First-principles data

crystal, space group, case, theory, remark, result
ZnSbAs, P3m1, on the lattice of HgSbAs, r2SCAN meta-GGA, doubtful, Fermi velocity averaged over the Fermi surface 7.778 10⁵ m/s
NiYGe, No. 194, -, PET-OMat-S (machine-learned potential), -, V/N 18.3 Å^3/atom
L12 SnPt3, No. 221, -, DFT (PBEsol), -, average DOS within approximately ±0.2 eV of the Fermi level 0.306 states/eV per atom; Fermi velocity averaged over the Fermi surface 3.082 10⁵ m/s
CSe2, No. 136, at 2 GPa, HSE06+D3, -, unit cell dimension a 5.204 Å; length of lattice vector c 5.858 Å; D_calc 3.558 g/cm3; average nearest-neighbor distance 1.681 Å; d_min(Se–first shell) 1.681 Å; d_max from Se to its first coordination shell 1.681 Å
AuPbBi, P3m1, +2% biaxial strain in the (0001) plane, PET-OMat-S (machine-learned potential), -, V/N 31.0 Å^3/atom
GaAgZr, No. 189, -, WC, -, average DOS within approximately ±0.2 eV of the Fermi level 0.363 states/eV per atom
NbYPb2O6, No. 12, -, r2SCAN meta-GGA, -, strong optical absorption onset E_onset at 10 μm⁻¹ 3.585 eV; reflectance at 589 nm 20.04 %; n(589 nm) 2.621; imaginary refractive index (589 nm) 0.000; n(193 nm) 2.126; imaginary refractive index (193 nm) 1.676
PtZr2Si2, No. 71, -, PET-OMat-S (machine-learned potential), -, heat of formation -1.05 eV/atom
KCN5O2, No. 9, under biaxial strain of -1% in the (001) plane, PET-MAD-S 1.6 (machine-learned potential), -, E(ε) − E(0) 0.125 meV/atom; average in-plane stress (σxx + σyy)/2 (tensile > 0) -0.185 GPa
In2Si2O7, No. 12, at 10 GPa, LC-ωPBE, -, calculated energy gap 10.47 eV
AlW6Nb, No. 123, under biaxial strain of +0.8% in the (001) plane, DFT (PBEsol), -, V/N 15.9 Å^3/atom
V2NbP, No. 63, -, PET-OMat-S (machine-learned potential), -, heat of formation -0.70 eV/atom